Computed values

Formula; Space group; Theory; Remark; Density ρ [g/cm³]
Ag2ZrTi2S6; P-31m; r2SCAN; -; 4.59
BiTi6Hf; Amm2, orthorhombic; r2SCAN; -; 7.39
RuTiGe; Ima2, orthorhombic; r2SCAN; -; 8.28
Pd8P; I4/mmm, tetragonal; r2SCAN; elastically unstable; 11.1
GaAu3Sr; I4mm, tetragonal; r2SCAN; -; 11.2
Rb4NaPu3O12; Im-3m; r2SCAN; -; 6.65
Zr4CuInC2; P-6m2; r2SCAN; -; 6.87
CuCa2Sr; Cmcm, orthorhombic; r2SCAN; -; 2.71
MgBaS2; Cmcm, orthorhombic; r²SCAN+rVV10; elastically unstable; 3.60
FeZr3Sc3Te2; P-62m, hexagonal; r2SCAN; -; 6.09
MoSbOF9; P2_1/c, monoclinic; r²SCAN+rVV10; -; 3.96
beta′-RuNb; -; r2SCAN; elastically unstable; 10.2
MnCo4; I4/m; r2SCAN; elastically unstable; 8.43
ordered In0.125Ga0.75Al0.125; Amm2, orthorhombic; r2SCAN; -; 6.11
Cr4AlS8; F-43m, cubic; r2SCAN; -; 3.39
SrAgGa2Sn; Imm2; r2SCAN; -; 6.45